Calculated properties

Ca4PBr5 in C2/m by HSE06 hybrid DFT => bulk modulus B0 21 GPa
AgCuGa2TeS3 in Cm by PET-MAD-S 1.6+D3(BJ) (machine-learned potential) => bulk modulus B0 66 GPa
RbMgH2F in P4/mmm, +0.75% uniaxial strain along [110] by r2SCAN meta-GGA => calculated minimum direct energy gap 4.454 eV
lithium strontium antimonide Li4SrSb2 in R-3m by r2SCAN meta-GGA (remark: without LO-TO splitting) => highest Γ-point phonon frequency 386 cm^-1